Computed values

Task: estimate the r2SCAN+rVV10 result for As₂In₅N₂Sb(010) (Cm) (8.0 Å slab).
Answer: electron affinity 4.20 eV

Q: What does r²SCAN give for Au₃La₃Y₂(001) (Immm) (10.9 Å slab)?
A: The mean distance to the nearest neighbour is 3.004 Å, the distance between the film's outermost nuclei is 9.986 Å and the shortest distance between two atoms is 2.819 Å.